gaseous Ir(CH3S)F5 / ωB97M-V//ωB97X-D3(BJ) (remark: spin-contaminated; a ground state's spin is unsure; strong spin-orbit coupling is left out) / energy of the quartet relative to the doublet: 0.1 kJ/mol
gaseous Rh(CH3O)F5 / ωB97M-V//ωB97X-D3(BJ) (remark: spin-contaminated; a ground state's spin is unsure) / energy of the quartet relative to the doublet: 0.1 kJ/mol